Computed values

We ran r2SCAN+rVV10 on the reaction H2O(g) → O(surface) + H2(g) on restructured C54 TiSi2(001) with 23.0 O nm⁻² adsorbed on the initially bare surface (1.57 nm² surface cell) (remark: not checked against measurements; a rebuilt layer, which a real surface needn't reach) and found that its mean reaction energy (from zero up to this coverage) is -1.88 eV.
When the reaction HCl(g) → HCl(surface, split or whole) on hydroxylated α-Al2O3(1-102), with 4.1 terminal OH and 4.1 bridging OH per nm², after adsorbing 1.6 HCl per nm² (1.22 nm² surface cell) is calculated with HSE06//r2SCAN+rVV10 (remark: not checked against measurements; the starting surface has a lower form), the mean reaction energy (from zero up to this coverage) is -2.00 eV and the mean reaction energy (from 0.8 per nm² up to this coverage) is -1.98 eV.
We ran RPBE//r2SCAN+rVV10 on the reaction H2O(g) → O(surface) + H2(g) on initially bare ZrN(100), after adsorbing 7.2 O per nm² (0.84 nm² cell) (remark: not checked against measurements; a rebuilt layer, which a real surface needn't reach; the slab may be too thin) and found that its mean reaction energy (from zero up to this coverage) is -1.35 eV.
When the reaction HF(g) → F(surface) + 1/2 H2(g) on initially bare 4H-SiC(11-20), after adsorbing 3.7 F per nm² (1.07 nm² cell) is calculated with r2SCAN+rVV10 (remark: this method missed its lab check on metals), the mean reaction energy (from zero up to this coverage) is -1.95 eV.
When the reaction HCl(g) → HCl(surface, split or whole) on initially clean TiO2-terminated tetragonal SrTiO3(001) slab with 0.8 HCl per square nanometre adsorbed (1.21 nm² surface cell) is calculated with HSE06//r2SCAN+rVV10 (remark: not checked against measurements), the mean reaction energy (from zero up to this coverage) is -1.74 eV.
When the reaction 1/2 I2(g) → I(surface) on I-adsorbed Si(100) (θ = 13.5 I/nm², clean starting surface: p(2×2), buckled dimers) (1.18 nm² surface cell) is calculated with RPBE//r2SCAN+rVV10 (remark: r2SCAN+rVV10 missed its lab check on metals; a rebuilt layer, which a real surface needn't reach), the mean reaction energy (from zero up to this coverage) is -0.48 eV and the mean reaction energy (from 10.2 per nm² up to this coverage) is 0.32 eV.
When the reaction OH(surface) + HBr(g) → Br(surface) + H2O(g) on hydroxylated rutile SnO2(110), with 4.7 terminal OH and 4.7 bridging OH per nm², after replacing 7.0 OH per nm² by Br (1.29 nm² cell) is calculated with r2SCAN+rVV10 (remark: not checked against measurements; sensitive to the slab's thickness), the mean reaction energy (from zero up to this coverage) is -0.14 eV and the mean reaction energy (from 4.7 per nm² up to this coverage) is 0.14 eV.
We ran rev-vdW-DF2//r2SCAN+rVV10 on the reaction O(surface) + Br2(g) → 2 Br(surface) + 1/2 O2(g) on initially bare bixbyite-type Y2O3(111) after O → 2 Br exchange at 3.1 O sites per nm² (1.94 nm² surface cell) (remark: not checked against measurements; a rebuilt layer, which a real surface needn't reach) and found that its mean reaction energy (from zero up to this coverage) is -1.31 eV.